Calculated properties

Formula  System  Functional  Remark  Built-in bias from the top-minus-bottom electron barrier difference at zero electric displacement [V]
shorted FeCAP made of (001)-oriented Pca21 Hf₀.₅Zr₀.₅O₂ and Mo(110) electrodes  8 cation planes thick, ordered alloy, bcc Mo strained to the oxide's in-plane lattice, abrupt single-domain model, P relative to fluorite (cubic), top Mo electrode with its interface plane replaced by Ta  RPBE on r2SCAN+rVV10 geometries  not checked against measurements; such voltages were far off in lab checks, mostly with the wrong sign  -0.26
polar Pca2_1 Hf₀.₅Zr₀.₅O₂(001) slab between the Ti faces of two TiN(111) electrodes shorted together  8 cation planes thick, ordered alloy, rock-salt TiN strained to fit the film, single domain, polarization counted from cubic fluorite, with Si in place of all the outermost cations at its top interface  LDA on r2SCAN+rVV10 geometries  not checked against measurements; an interface reacted; such voltages were far off in lab checks, mostly with the wrong sign  0.44
a shorted capacitor of polar (Pca21) HfO2 (001) between W(110) electrodes  8 cation planes thick, bcc W strained to fit the film, abrupt single-domain model, polarization counted from cubic fluorite, with 1/2 O removed for each outermost cation at its top interface  LDA on r2SCAN+rVV10 geometries  not checked against measurements; such voltages were far off in lab checks, mostly with the wrong sign  -0.35
polar Pca2_1 Hf₀.₅Zr₀.₅O₂(001) slab between the O faces of two IrO₂(100) electrodes shorted together  8 cation planes thick, ordered alloy, rutile IrO2 strained to fit the film, abrupt single-domain model, polarization counted from cubic fluorite, with 1/2 N added for each outermost cation at its top interface  RPBE on r2SCAN+rVV10 geometries  not checked against measurements; an electrode reconstructed; such voltages were far off in lab checks, mostly with the wrong sign  0.38
shorted FeCAP made of (111)-oriented Pca21 Hf₀.₅Zr₀.₅O₂ and Ru(0001) electrodes  6 cation planes thick, ordered alloy, hcp Ru strained to fit the film, abrupt single-domain model, polarization counted from cubic fluorite, with Nb in place of the metal of the electrode's first plane at its top interface  TASK on r2SCAN+rVV10 geometries  not checked against measurements; such voltages were far off in lab checks, mostly with the wrong sign  -0.81
polar Pca2_1 HfO₂(001) slab between the Ti faces of two TiN(111) electrodes shorted together  8 cation planes thick, rock-salt TiN strained to fit the film, abrupt single-domain model, polarization counted from cubic fluorite, with 1 O added for each outermost cation at its top interface  LDA on r2SCAN+rVV10 geometries  not checked against measurements; such voltages were far off in lab checks, mostly with the wrong sign  0.02
Pca2_1 Hf₀.₅Zr₀.₅O₂(111) ferroelectric capacitor with Pt(111) electrodes under short-circuit boundary conditions  6 cation planes thick, ordered alloy, fcc Pt strained to fit the film, abrupt single-domain model, polarization counted from cubic fluorite, with 1/2 O added and 1/2 H added for each outermost cation at its top interface  TASK on r2SCAN+rVV10 geometries  not checked against measurements; an electrode reconstructed; such voltages were far off in lab checks, mostly with the wrong sign  0.51
a shorted capacitor of tetragonal (P4mm) PbZr0.5Ti0.5O3 (001) between TiN(001) electrodes  16 cation planes thick, ending in (Zr,Ti)O2 below and PbO above, ordered alloy, rock-salt TiN strained to fit the film, abrupt single-domain model  TASK on r2SCAN+rVV10 geometries  not checked against measurements; the electrode is strained by up to 5.5%; sensitive to spin; carriers spilled into the film in r2SCAN+rVV10, so barriers and fields reflect a pinned band edge, not the interface; electrons in the film probably pin an interface's barrier; such voltages were far off in lab checks, mostly with the wrong sign  0.16
a shorted capacitor of wurtzite Al0.67Sc0.33N (0001) between Pt(111) electrodes  8 cation planes thick, ordered alloy with zigzag chains of the rarer cation, fcc Pt strained to fit the film, abrupt single-domain model, with W in place of the metal of the electrode's first plane at its top interface  PBEsol on r2SCAN+rVV10 geometries  not checked against measurements; an electrode reconstructed; such voltages were far off in lab checks, mostly with the wrong sign  -0.82
bottom Pt(111) / wurtzite Al₀.₆₇Sc₀.₃₃N (0001) / top Pd(111) capacitor at short circuit  8 cation planes thick, ordered alloy with zigzag chains of the rarer cation, fcc Pt and fcc Pd strained to fit the film, abrupt single-domain model  TASK on r2SCAN+rVV10 geometries  not checked against measurements; such voltages were far off in lab checks, mostly with the wrong sign  -0.08
parallel-plate capacitor of wurtzite-type Al₀.₆₇Sc₀.₃₃N(0001) with both Mo(110) plates grounded  8 cation planes thick, ordered alloy with zigzag chains of the rarer cation, bcc Mo strained to fit the film, single domain, with Ti in place of the metal of the electrode's first plane at its top interface  PBEsol on r2SCAN+rVV10 geometries  not checked against measurements; an interface reacted; such voltages were far off in lab checks, mostly with the wrong sign  -0.50
short-circuited IrAl/PbZr₀.₅Ti₀.₅O₃/IrAl (001) heterostructure with Ir-terminated IrAl and with PbZr₀.₅Ti₀.₅O₃ in the tetragonal P4mm phase  16 cation planes thick, ending in (Zr,Ti)O2 below and PbO above, ordered alloy, CsCl-type IrAl strained to fit the film, abrupt single-domain model  LDA on r2SCAN+rVV10 geometries  not checked against measurements; the electrode is strained by up to 5.7%; sensitive to the k-mesh; carriers spilled into the film in r2SCAN+rVV10, so barriers and fields reflect a pinned band edge, not the interface; such voltages were far off in lab checks, mostly with the wrong sign  0.71